formula & symmetry & system & functional & remark & result \\
\hline
SrCaO2 & P-3m1 & - & GGA-PBEsol & - & volume 15.0 Å³/atom \\
ordered In0.6Al0.4P0.2Sb0.8 & C2, #5 & - & GGA-PBEsol & - & volume 30.2 Å³/atom \\
C10H8N2S2 & P21/c, #14 & under 2 GPa & HSE06+D3 & - & mean electron mass 1.21 m_e \\
Ni4Pt3PdFe6 & P1, #1 & - & r²SCAN & - & density of states within about 0.4 eV of the Fermi level 0.722 states/eV per atom; spin polarisation near the Fermi level -62.65 %; largest spin moment on one atom 3.168 μB \\
Au4RbFr3 & Pmmm, #47 & - & r²SCAN & - & hole mass (harmonic mean over directions) 0.237 m_e; shear modulus (Hill average) 8.16 GPa; Young's modulus (Hill average) 20.55 GPa; Poisson's ratio (Hill average) 0.260; longitudinal speed of sound in a polycrystal 1.759 km/s \\
SnInAg & F-43m, #216 & - & r²SCAN & - & bulk modulus 62 GPa \\
ZnPd3Lu2Si4 & P-4m2, #115 & - & r²SCAN & - & elastic constant C44 50.72 GPa; Poisson's ratio (Hill average) 0.346; longitudinal speed of sound in a polycrystal 4.839 km/s; transverse speed of sound in a polycrystal 2.350 km/s; elastic Debye temperature 308.6 K \\
RhCo2Fe & Pmm2, #25 & - & DFT-LDA & not the ground state; doubtful: it includes the strain energy of another functional's geometry & energy relative to the I-4m2 structure 6.50 meV/atom \\
Ga2SiO5 & Pnma, #62 & under 6 GPa & MACE-MPA-0 (machine-learned potential) & - & volume 11.2 Å³/atom \\
Al5Sc4Mg & P4/mmm, #123 & -1.5% (001) biaxial strain & r²SCAN & - & volume 19.0 Å³/atom \\
MnP-type WP & Pnma, #62 & uniaxially strained by +1.5% along [010], zero transverse strain & r²SCAN & - & mean distance to the nearest neighbour 2.462 Å; shortest distance from W to its first shell of neighbours 2.462 Å; longest distance from W to its first shell of neighbours 2.567 Å \\
BaLa2MnS5 & I4/mcm & spins alternating (101) planes & r²SCAN & - & density 4.727 g/cm³; mean distance to the nearest neighbour 2.636 Å \\
CoLaGe & P4/nmm, #129 & AFM, alternating (001) planes & HSE & doubtful: it includes the strain energy of another functional's geometry & energy relative to the ferromagnetic start -8.55 meV per Co atom \\
Ag2Mg3P2Se & P4/mmm, #123 & - & r²SCAN & - & density 4.805 g/cm³; mean distance to the nearest neighbour 2.700 Å; lattice constant a 3.923 Å; lattice constant c 9.645 Å; mean distance from the Se site to its 6 nearest neighbours 2.706 Å \\
WC-type WN & - & - & r²SCAN & - & density of states within about 0.2 eV of the Fermi level 0.493 states/eV per atom; mean Fermi velocity 7.317 10⁵ m/s \\
AlTi4SiC2 & P-6m2, #187 & - & PET-OMat-S (machine-learned potential) & - & elastic constant C44 116.4 GPa; Poisson's ratio (Hill average) 0.195; longitudinal speed of sound in a polycrystal 8.464 km/s; transverse speed of sound in a polycrystal 5.209 km/s; elastic Debye temperature 719.0 K \\
AgAlSiTe4 & I-4 & +0.8% uniaxial strain along [001] & GGA-PBEsol & - & hole mass (harmonic mean over directions) 0.245 m_e; energy relative to the unstrained cell 0.180 meV/atom; uniaxial stress, positive in tension 0.252 GPa \\
V2Pd3Au3 & Fmmm & - & r²SCAN+rVV10 & - & theoretical band gap 0.00 eV \\
NiCoHfSi3 & R3m, #160 & +0.5% (0001) biaxial strain & GGA-PBEsol & - & density of states within about 0.2 eV of the Fermi level 0.358 states/eV per atom; energy relative to the unstrained cell 0.522 meV/atom; mean in-plane stress, positive in tension 1.303 GPa \\
ordered W0.5Mo0.5Pd2 & P4/mmm, #123 & sheared by +4.5% between the [001] and [110] axes & r²SCAN & - & reflectance at 589 nm 62.76 %; refractive index at 589 nm 2.389; extinction coefficient at 589 nm 3.765; refractive index at 193 nm 1.077; extinction coefficient at 193 nm 2.417 \\
C5H4N2O3S2 & P-1, #2 & under 1 GPa & HISS & doubtful & hole mass (harmonic mean over directions) 1.702 m_e \\
FeCr2 & Cmcm, #63 & - & PET-OMat-S (machine-learned potential) & - & lowest optical phonon at the zone centre (negative if imaginary) 157.2 cm⁻¹ \\
TiSe3 & Cmcm, #63 & - & PET-OMAD-S (machine-learned potential) & doubtful: it includes the strain energy of another functional's geometry & energy of formation -0.87 eV/atom \\
V2SnS5Te & P3m1, #156 & - & r²SCAN+D3(BJ) & - & density 4.622 g/cm³; mean distance to the nearest neighbour 2.482 Å; lattice constant a 3.404 Å; lattice constant c 18.21 Å; mean distance from the V site to its 6 nearest neighbours 2.481 Å \\